{"formula": "BeZnSn2As4", "sg": "I-4, #82", "xc": "TASK", "calculated energy difference ΔE_g between the smallest direct and fundamental band gaps in TASK [eV]": 0.02}
{"formula": "Gd5Ti2TaO14", "sg": "P1, #1", "xc": "derived from displacements and Berry phases for the dielectric response (r²SCAN)", "average frequency ω_avg of the polar lattice vibrations [1/cm]": 69}
{"formula": "MnSiN2", "sg": "I-42d, #122", "case": "temperature: 300", "xc": "Boltzmann equation in the hybrid HSE06", "remark": "without scattering by spins", "orientationally averaged κ_ph at T = 300 K from the BTE with HSE06 force constants [W/(m K)]": 59.00, "smallest eigenvalue of κ_lat (HSE06, phonon BTE, T = 300 K) [W/(m K)]": 58.54, "HSE06 Boltzmann-transport lattice thermal conductivity anisotropy (highest/lowest direction) at 300 K": 1.01}
{"formula": "TiSnF6", "sg": "P1", "xc": "r²SCAN", "dominant Raman peak position (shifts > 50 cm⁻¹) [1/cm]": 624, "differential Raman cross-section per unit volume of the most intense peak above 50 cm⁻¹ [10⁻⁹ per cm and steradian]": 87.0, "total Raman dS/dΩ (non-LO modes with ω > 50 cm⁻¹) [10⁻⁹ per cm and steradian]": 637.8, "area of the dominant Raman line normalised to that of the whole spectrum [%]": 14, "highest Γ-point phonon frequency without LO–TO splitting [1/cm]": 694}
{"formula": "YThB5", "sg": "P21/c", "case": "(011) surface", "xc": "r²SCAN", "surface formation energy [J/m^2]": 1.92}
{"formula": "PtPo7O16", "sg": "C2", "xc": "r²SCAN", "average volume per atom [A^3/atom]": 14.0}
{"formula": "Zr3TiO4S4", "sg": "P4mm", "xc": "HSE", "calculated E_gap [eV]": 1.45}
{"formula": "CaPt2O4", "sg": "P42/mmc, #131", "xc": "GGA-PBEsol", "compression modulus [GPa]": 94}
{"formula": "Mo7N8", "sg": "P2/m, #10", "xc": "r²SCAN", "net spin moment [μB/atom]": 0.00}
{"formula": "Mg3GeTe", "sg": "R3m", "xc": "r²SCAN+rVV10", "crystallographic density D_x [g/cm3]": 3.42, "atomisation energy per atom [eV per atom]": 2.95}
{"formula": "HfAs", "sg": "R3m", "xc": "r²SCAN+rVV10", "net spin moment [μB/atom]": 0.00}
{"formula": "LaThSc2Bi2Sb2", "sg": "R-3m", "xc": "r²SCAN", "compression modulus [GPa]": 65}